First-principles data

HSE06 run on monoclinic iron vanadium oxide Fe₂V₂O₇ (space group C2/c) finished: net magnetization = 0.7 μB/atom
OFR2 run on rhombohedral La2 O12 Pb2 W2 Zn1 (space group R3̄) finished: hole conductivity effective mass (directional harmonic mean) = 1.427 m₀
HSE06 run on GaBr2 (space group Cm) finished: computed direct band gap = 3.858 eV, hole conductivity effective mass (directional harmonic mean) = 0.640 m₀
rev-vdW-DF2 run on SrClI (space group C2/m) finished: E_form = -2.4 eV per atom
BEEF-vdW run on rhombohedral calcium gold antimonide CaAu₄Sb₂ (space group R3̄m) finished: density of states N(E) averaged over approximately E_F ± 0.2 eV = 0.225 states/eV per atom
r²SCAN run on MnPd2Pt9 (space group P4/mmm), on the lattice of MnCo2Pt9 finished: density of states N(E) averaged over approximately E_F ± 0.4 eV = 1.113 states/eV per atom, spin polarization near E_F = 9.49 %, G_VRH = 82.94 GPa, modulus of elasticity (Hill average) = 226.7 GPa, single-crystal elastic constant C11 = 354.3 GPa, single-crystal elastic constant C12 = 254.3 GPa
PET-MAD-S 1.6 (machine-learned potential) run on monoclinic Y-Sc-Pt-Ag compound Y₃ScPt₄Ag₄ (space group Cm), +2.4% uniaxial strain along [100] finished: energy relative to the unstrained structure = 2.813 meV atom⁻¹, uniaxial normal stress (compression negative) = 1.928 GPa
HSE06 run on tetragonal gold indium sulfide AuInS₂ (space group I4̄2d) finished: computed energy gap = 0.3 eV
HSE06 run on HfTaAl (space group P63/mmc) finished: bulk modulus B = 152 GPa
evGW0@PBEsol run on Mg3CdS4 (space group P-43m) finished: computed direct band gap = 4.267 eV, median optical excitation energy = 8.369 eV
rSCAN run on PtNi3Ge2Si2 (space group Pm) finished: density of states N(E) averaged over approximately E_F ± 0.2 eV = 0.292 states/eV per atom
HSE06 run on hexagonal Ge2 Si1 Ti6 (space group P6̄2m) finished: bulk modulus B = 149 GPa
PBEsol run on triclinic ordered CrSb₀.₂₅P₁.₇₅ (space group P1), at 10 GPa finished: average volume per atom = 13 Å³/atom
r²SCAN run on orthorhombic Nb-V-Cr-Co compound Nb₃VCr₂Co₂ (space group Pmm2) finished: density = 8.343 g cm⁻³, average nearest-neighbour interatomic distance = 2.551 Å
HSE06 run on tetragonal barium lead iridium germanide BaPbIrGe₂ (space group I4mm) finished: computed energy gap = 0.0 eV
LDA run on LuIrAl (space group P-62m), -1.2% biaxial strain in the (0001) plane finished: density of states N(E) averaged over approximately E_F ± 0.2 eV = 0.678 states/eV per atom